Calculated properties

| Compound | Space group | Functional | Result |
|---|---|---|---|
| Ga5Ag13 | Pm | r2SCAN | Ag–Ga nearest-neighbor distance 2.69 Å; shortest Ag–Ag distance 2.76 Å |
| Ga2AgCuCa | I-4m2 | r2SCAN | shortest Ga–Ga distance 2.51 Å; Ag–Ga nearest-neighbor distance 2.53 Å; Cu–Ga nearest-neighbor distance 2.53 Å; Ca–Ga nearest-neighbor distance 3.28 Å |
| Na2HBO2 | Cmcm | r2SCAN | H–B nearest-neighbor distance 1.25 Å; B–O nearest-neighbor distance 1.35 Å; Na–H nearest-neighbor distance 2.19 Å |
| MoW3 | Fm-3m | r2SCAN | W–Mo nearest-neighbor distance 2.74 Å; shortest W–W distance 2.74 Å |
| Li4CuNi3O8 | C2/m | r2SCAN+U | Cu–O nearest-neighbor distance 1.84 Å; Ni–O nearest-neighbor distance 1.88 Å; Li–O nearest-neighbor distance 1.99 Å |
| C14H12F2MnO6 | P21/c | r2SCAN+rVV10 | H–O nearest-neighbor distance 0.98 Å; H–C nearest-neighbor distance 1.08 Å; C–O nearest-neighbor distance 1.26 Å; C–F nearest-neighbor distance 1.35 Å; shortest C–C distance 1.38 Å; Mn–O nearest-neighbor distance 2.13 Å |
| Cu2NdSr2TlO7 | Pmm2 | r2SCAN | Cu–O nearest-neighbor distance 1.92 Å; Tl–O nearest-neighbor distance 2.10 Å; Nd–O nearest-neighbor distance 2.47 Å; Sr–O nearest-neighbor distance 2.51 Å |
| Na2LuC2O6F | C2/c | r2SCAN | C–O nearest-neighbor distance 1.26 Å; Lu–O nearest-neighbor distance 2.20 Å; Lu–F nearest-neighbor distance 2.21 Å; Na–O nearest-neighbor distance 2.24 Å |
| NpK2GeTe4 | P2/m | r2SCAN+rVV10 | Ge–Te nearest-neighbor distance 3.02 Å; Np–Te nearest-neighbor distance 3.02 Å; K–Te nearest-neighbor distance 3.48 Å |